Simulation summary

- (101)-oriented α-cristobalite SiO2 with a single-silanol surface concentration of 4.9 × 10¹⁴ cm⁻², C atom (in C6H20InN3; bonded to 3 H and N; 1.5 Å above the adsorbate-free surface's top heavy atom; one of 5 alike) of reacted In(NMe2)3 (turned into C6H20InN3 (with H2 from the slab, on O)), surface coverage 0.61 nm⁻²: r2SCAN+rVV10 (remark: other products may be lower) internuclear distance of the carbon-hydrogen bond 1.09 Å, internuclear distance of the carbon-nitrogen bond 1.47 Å